DFT results

triclinic Au5Ag2 [No. 2] | r2SCAN+D3(BJ)-ATM | DOS near E_F (about ±0.4 eV) 0.259 states/eV per atom
tetragonal CuIn2 [No. 142], neutral In-on-Cu antisite defect (In_Cu), supercell size: 24 atoms | HSE06 hybrid DFT | DOS near E_F (about ±0.4 eV) 0.272 states/eV per atom